Calculated properties

When TiNiCo2 (P4/mmm) is calculated with AM05, the DOS within ~0.2 eV of E_F is 0.890 states/eV per atom, the avg. Fermi velocity v_F is 2.399 10⁵ m/s, the spin polarization near E_F is -65.34 % and the max. atomic spin moment m_s is 0.876 μ_B. We ran DFT (PBEsol) on Co3B2 (Imma) and found that its DOS within ~0.2 eV of E_F is 0.760 states/eV per atom, its spin polarization near E_F is -0.69 % and its max. atomic spin moment m_s is 0.179 μ_B. We ran vdW-DF3-opt1 on W2Ru5 (R-3m) and found that its DOS within ~0.2 eV of E_F is 1.138 states/eV per atom. When Pt5AlGe (P4/mmm) (on the lattice of Pt5InGe) is calculated with DFT (PBEsol), the DOS within ~0.2 eV of E_F is 0.490 states/eV per atom, the polycrystalline shear modulus in the Voigt-Reuss-Hill approximation is 69.38 GPa, the polycrystalline Young's modulus (Hill) is 183.8 GPa, the C11 is 245.1 GPa, the C12 is 156.7 GPa and the C13 is 132.1 GPa. We ran DFT (LDA) on Mg5Zn (Amm2) (+3% biaxial strain in the (100) plane, other dimensions held) and found that its DOS within ~0.2 eV of E_F is 0.362 states/eV per atom. We ran OFR2 on RuB (P-6m2) (-1.6% uniaxial strain along [11-20]) and found that its DOS within ~0.2 eV of E_F is 0.266 states/eV per atom, its avg. Fermi velocity v_F is 6.787 10⁵ m/s, its strain energy per atom is 4.028 meV atom⁻¹ and its uniaxial tensile stress (negative in compression) is -8.027 GPa. When Zr2RhNiCu2In2 (P-4m2) is calculated with AM05, the DOS within ~0.2 eV of E_F is 0.641 states/eV per atom. When WRhCoCu (F-43m) is calculated with DFT (PBEsol), the DOS within ~0.2 eV of E_F is 0.899 states/eV per atom, the avg. Fermi velocity v_F is 2.092 10⁵ m/s and the spin polarization near E_F is 19.00 %. We ran DFT (r2SCAN) on RbReF6 (Fm-3m) (remark: doubtful: the average over energy may be far from the value at the Fermi level itself, and can even change the other way) and found that its DOS within ~0.2 eV of E_F is 1.036 states/eV per atom. We ran r2SCAN+D3(BJ) on PS2 (P-3m1) and found that its DOS within ~0.2 eV of E_F is 0.343 states/eV per atom, its avg. Fermi velocity v_F is 6.212 10⁵ m/s, its polycrystalline shear modulus in the Voigt-Reuss-Hill approximation is 25.61 GPa, its polycrystalline Young's modulus (Hill) is 65.53 GPa, its C11 is 177.3 GPa and its C12 is 72.20 GPa. We ran DFT (PBEsol) on MnRhNiAl (Pmmm) and found that its DOS within ~0.2 eV of E_F is 0.390 states/eV per atom, its avg. Fermi velocity v_F is 4.593 10⁵ m/s, its spin polarization near E_F is 9.48 %, its max. atomic spin moment m_s is 3.475 μ_B, its magnetocrystalline anisotropy per atom (positive favours an easy axis over an easy plane) is -0.092 meV atom⁻¹ and its volumetric magnetocrystalline anisotropy K_mc (positive for easy axis, negative for easy plane) is -1.165 MJ/m³. When Au5In4Bi (P3m1) is calculated with hybrid DFT (HSE06), the DOS within ~0.2 eV of E_F is 0.321 states/eV per atom.